DFT results

With LAK on r2SCAN geometries, we obtain for a Ga atom (bonded to 4 O and 1 H; to 4 O without the defect; 1.99 Å from the defect) at an O vacancy holding one H (charge -1; as H on metal; the missing O was bonded to 1 Ga and 3 Zn; nearest metals Zn at 2.0 Å, Ga at 2.0 Å, In at 2.1 Å, Zn at 2.8 Å and Ga at 2.9 Å) in amorphous InGaZnO4 (cooled at 3 K/ps) (remark: such values missed their lab check; a learned potential made the glass; metals trap two of the electrons, and in HSE06 such forms are almost never as stable as charge +1) a NQCC C_Q for Ga-71 of 24.6 MHz.